Calculated properties

GGA-PBEsol predicts that the (101) surface of MgIrH2 [P4/mmm] has a surface energy of 1.20 J/m².
r²SCAN predicts that TiNiGe half-Heusler(331) surface (nonmagnetic calculation) (remark: may be polar) has a surface energy of 2.41 J/m².